When a regular Si-N bond near the Si3N4/Si(001) interface (0.5 Å into the Si from interface 1, total charge 0, reaction: among the atoms of Si-N + HF, a step that breaks F-H and forms Si-F and N-H) is calculated with r2SCAN + harmonic transition-state theory (remark: one path at one site in one model; a more direct path may be much lower; only H's modes are counted, with one too many at the saddle; no tunnelling; not checked against measurements), the kinetic isotope effect on the forward rate, hydrogen over deuterium (at 125 °C) is 1.6, the kinetic isotope effect on the forward rate, hydrogen over deuterium (at 400 °C) is 1.3, the kinetic isotope effect on the reverse rate, hydrogen over deuterium (at 125 °C) is 2.2 and the kinetic isotope effect on the reverse rate, hydrogen over deuterium (at 400 °C) is 1.5.
When V_O near the a-Al2O3/β-Ga2O3(-201) interface (5.0 Å into the amorphous Al2O3 from interface 1, total charge +2, reaction: H in the O vacancy + H on a nearby anion → the vacancy + H2) is calculated with r2SCAN + harmonic transition-state theory (remark: one path at one site in one model; only H's modes are counted; no tunnelling; not checked against measurements), the kinetic isotope effect on the forward rate, hydrogen over deuterium (at 125 °C) is 2.6, the kinetic isotope effect on the forward rate, hydrogen over deuterium (at 400 °C) is 2.0, the kinetic isotope effect on the reverse rate, hydrogen over deuterium (at 125 °C) is 1.5 and the kinetic isotope effect on the reverse rate, hydrogen over deuterium (at 400 °C) is 1.7.
We ran r2SCAN + harmonic transition-state theory on the arsenic dangling bond with two Ga back-bond neighbors near the interface between Al2O3 and As-terminated GaAs(001) (0.7 Å into the GaAs from interface 1, the upper As-terminated (001) face of GaAs against Al2O3, total charge 0, reaction: among the atoms of As• + HCl, a step that breaks Cl-H and forms As-H and Al-Cl) (remark: one path at one site in one model; a more direct path may be much lower; only H's modes are counted; no tunnelling; not checked against measurements) and found that its kinetic isotope effect on the forward rate, hydrogen over deuterium (at 125 °C) is 1.5 and its kinetic isotope effect on the forward rate, hydrogen over deuterium (at 400 °C) is 1.4.
We ran r2SCAN + harmonic transition-state theory on silicon dangling bond with two Si neighbors and one O neighbor, near the interface of an Al2O3/SiO2 bilayer on Si(001) (0.5 Å into the Si from interface 1, the upper (001) face of Si against SiO2, total charge 0, reaction: Si• + H2 → Si-H + H) (remark: one path at one site in one model; the released atom ends up bonded, not free; only H's modes are counted; no tunnelling; the same calculation in HSE06 missed its lab check) and found that its kinetic isotope effect on the forward rate, hydrogen over deuterium (at 125 °C) is 5.1, its kinetic isotope effect on the forward rate, hydrogen over deuterium (at 400 °C) is 3.0, its kinetic isotope effect on the reverse rate, hydrogen over deuterium (at 125 °C) is 3.3 and its kinetic isotope effect on the reverse rate, hydrogen over deuterium (at 400 °C) is 2.0.